Calculated properties

Formula & Case & Method & Remark & Result \\
\hline
NiSi deposited by thermal ALD on Ni/Si-terminated NiSi(010) (axes b < a < c), Ni(CH2CHCH2)2 then SiH3Cl & doses: 10 Pa for 2 s then 100 Pa for 10 s, with 5 s purges & a mean-field microkinetic model on RPBE//rev-vdW-DF2 (worse than guessing on published processes) & this model missed its lab check; growth from the precursor alone may be false; the precursor already loosens a ligand as it lands; the model has no sink for the precursor's carbon, so any that stays limits growth; some by-products' volatility is assumed; saturation is unsure, as dense layers rebuild the surface; unlimited, CVD-like growth from an endless supply of gas, off the film's composition, with solid C favoured; the precursor alone deposits more if its residues can form a compound & net areal density of Ni atoms added per cycle at 400 °C 250 atoms/nm²; net areal density of Si atoms added per cycle at 400 °C 90 atoms/nm² \\
thermal (plasma-free) ALD of Ni on Ni(111), Ni(CO)4 + (CH3)2NNH2 chemistry & doses: 10 Pa for 2 s then 100 Pa for 10 s, with 5 s purges & a mean-field microkinetic model on r²SCAN+rVV10//rev-vdW-DF2 (worse than guessing on published processes) & this model missed its lab check; the model has no sink for the precursor's carbon, so any that stays limits growth; unlimited, CVD-like growth from an endless supply of gas, with solid C favoured & net areal density of Ni atoms added per cycle at 100 °C 1.0 atoms/nm²; net areal density of Ni atoms added per cycle at 200 °C 730 atoms/nm²; net areal density of Ni atoms added per cycle at 300 °C 41000 atoms/nm²; net areal density of Ni atoms added per cycle at 400 °C 160000 atoms/nm² \\